Simulation summary

formula, symmetry, case, functional, remark, result
cubic cobalt aluminide (CoAl), #221, "(111)-oriented surface, 16.3 Å slab, with a stepped cut in a cell of 3.99 × 6.91 Å, for the Co atom 1.39 Å below the outermost atom", r²SCAN, -, Bader charge -1.68 e; shortest Co-Al distance 2.421 Å
orthorhombic zirconium disilicide (ZrSi2), #63, "(010)-oriented surface, C49 structure, axes c < a < b, 22.3 Å slab, with a stepped cut in a cell of 3.67 × 7.37 Å, on one of the slab's two faces, for the Zr atom 2.05 Å below the outermost atom", r²SCAN, -, Bader charge 1.44 e; shortest Zr-Si distance 2.711 Å
WC, P-6m2, "(01-12) surface, WC-type structure, 16.1 Å slab, with a stepped cut in a cell of 5.79 × 5.82 Å, on one of the slab's two faces, for the W atom 0.22 Å below the outermost atom", r²SCAN, r2SCAN probably overstates the clean faces' magnetism, Bader charge 1.39 e; shortest W-C distance 1.893 Å
BaZrO3, Pm-3m, "(110) surface, cubic perovskite structure, 17.8 Å slab, with a stepped cut in a cell of 5.95 × 8.41 Å, for the O atom 2.30 Å below the outermost atom", r²SCAN, -, Bader charge -1.42 e; shortest O-Zr distance 2.094 Å
cubic intermetallic CuBe (111) surface, #221, "15.4 Å slab, with a stepped cut in a cell of 3.78 × 6.54 Å, for the Be atom 0.61 Å below the outermost atom", r²SCAN, -, Bader charge 1.38 e; shortest Be-Cu distance 2.259 Å
cubic tantalum mononitride (TaN), #225, "(100)-oriented surface, 15.4 Å slab, with a stepped cut in a cell of 3.11 × 6.22 Å, on one of the slab's two faces, for the N atom 2.32 Å below the outermost atom", r²SCAN, "in r2SCAN the structure is unstable, or nearly so, even before it's strained; may depend on the slab's thickness; r2SCAN probably overstates the clean faces' magnetism; the clean faces are a reconstruction, which may need heat to form; the slab has begun to turn into another phase", Bader charge -1.69 e; shortest N-Ta distance 2.01 Å